Q: What does DD-PBE0 on HSE06 geometries give for a vacancy of O next to a vacancy of Zn in wurtzite ZnO (space group P63mc) (charge +2, spin 1, about Cs symmetry, nucleus: Zn with 4 O at 1.93 to 2.00 Å, 2.0 Å from the atom with the most spin, mean of 2 alike)?
A: The CQ(⁶⁷Zn) is 15.4 MHz and the local spin population from Voronoi analysis is 0.007 electrons.

Q: What does DD-PBE0 on HSE06 geometries give for an iridium-for-gallium substitution in ZnGaInO4 (space group P2/m) (Ga and Zn ordered in rows, charge +1, spin 1/2, about Cs symmetry, nucleus: Zn with 4 O at 1.95 to 2.05 Å, 3.45 Å from the atom with the most spin, mean of 2 alike)?
A: The CQ(⁶⁷Zn) is 16.3 MHz and the local spin population from Voronoi analysis is 0.006 electrons.